DFT results

Q: What does r2SCAN give for PbRb4O4 (P-1)?
A: The ε_STH − ε_VBM is 1.76 eV and the stabilisation energy of the self-trapped hole relative to the delocalised hole is 0.67 eV.

Q: What does r2SCAN give for Al8Si (I4/mmm)?
A: The bulk modulus B_0 is 93 GPa.